Calculated properties

Crystal & Symmetry & Case & Theory & Result \\
\hline
monoclinic MoO2I2 & C2/c & - & SCAN+rVV10 & density of states within about 0.2 eV of the Fermi energy 0.147 states/eV per atom \\
tetragonal LaTi2Zn4 & I4/mmm & - & r²SCAN & density of states within about 0.2 eV of the Fermi energy 0.622 states/eV per atom \\
rhombohedral Bi4Se2S & R-3m & at 4.5 GPa & HSE06+D3(BJ) & density of states within about 0.2 eV of the Fermi energy 0.060 states/eV per atom \\
MgTi2Au3 & P4/mmm & - & r²SCAN+rVV10 & density of states within about 0.2 eV of the Fermi energy 0.638 states/eV per atom; spin polarization near the Fermi level 21.93 %; maximum local spin moment 0.887 Bohr magnetons \\
cubic MgZrNi2 & Fm-3m & +2.25% shear strain between [001] and [110] & r²SCAN & density of states within about 0.2 eV of the Fermi energy 0.689 states/eV per atom; average v_F 4.791 10⁵ m/s; strain-induced change in total energy 1.631 meV atom⁻¹; shear stress τ 1.506 GPa \\
orthorhombic MoAg3 & Pmmm & - & LDA & density of states within about 0.2 eV of the Fermi energy 0.737 states/eV per atom \\
Ba2MgCd3Ge4 & C222 & +1% biaxial strain in the (001) plane, other dimensions held & PBEsol+D3(BJ) & density of states within about 0.2 eV of the Fermi energy 0.375 states/eV per atom \\
tetragonal Ta2WRu2 & I4mm & on the lattice of Ta2WMo2 & r²SCAN & density of states within about 0.2 eV of the Fermi energy 1.294 states/eV per atom; isotropically averaged Drude plasma energy 3.803 eV; ω_p (basal plane) 3.909 eV; c-axis Drude plasma frequency 3.581 eV; (ρλ)_avg over directions 9.165 10⁻¹⁶ Ω m²; bulk resistivity × MFP, basal plane 8.695 10⁻¹⁶ Ω m² \\
tetragonal Ti2NbB2 & P4/mbm & - & BEEF-vdW & density of states within about 0.2 eV of the Fermi energy 0.835 states/eV per atom \\
orthorhombic WRh & Pmma & -1.2% biaxial strain in the (010) plane & MN15-L & density of states within about 0.2 eV of the Fermi energy 0.696 states/eV per atom; average v_F 5.479 10⁵ m/s \\
LaNiO3 & Imma & +1.5% shear strain between [010] and [001] & r²SCAN & density of states within about 0.2 eV of the Fermi energy 0.288 states/eV per atom; strain-induced change in total energy 0.724 meV atom⁻¹; shear stress τ 1.389 GPa \\
tetragonal LaPtAs & I41md & +1.5% biaxial strain in the (110) plane & HSE03 & density of states within about 0.2 eV of the Fermi energy 0.373 states/eV per atom; strain-induced change in total energy 5.757 meV atom⁻¹; mean in-plane stress (negative in compression) 2.646 GPa \\